Simulation summary

| Crystal | Space group | Theory | Remark | Formation energy [eV/atom] |
|---|---|---|---|---|
| MnPd4 | P-1 | SCAN+rVV10 | doubtful: it includes the strain energy of another functional's geometry | -0.29 |
| ditellurium iodide | C2/m | PBEsol+D3 | - | -0.20 |
| Ag7Au | C2/m | vdW-DF3-opt2 | doubtful: it includes the strain energy of another functional's geometry | -0.02 |
| Ir5NiSe8 | F-43m | MACE-MPA-0 (machine-learned potential) | - | -0.24 |